First-principles data

α-cristobalite SiO2(101) with 4.9 Si-CH3 per nm², recoil ejection of Si(CH3) from the surface, kick along the outward normal to the group Si(CH3) as a whole, which has 3 Si-O bonds to the surface and whose Si lies 2.42 Å below the highest atom, 1.63 nm² cell at 0 K
functional: r2SCAN molecular dynamics
remark: not checked against measurements
outward translational energy of desorbed SiO (estimated, 27.35 eV recoil): 0.13 eV
outward translational energy of desorbed SiO (estimated, 28.85 eV recoil): 0.54 eV